Computed values

Q: What does HSE06 give for Sc substituting for Mo in free-standing monolayer 2H-MoTe<sub>2</sub> (remark: such sites, shapes and spins missed their lab check)?
A: The shortest Sc–Te bond length, charge state -2 is 2.81 Å and the Bader charge of Sc for the defect in charge state -2 is 1.58 e.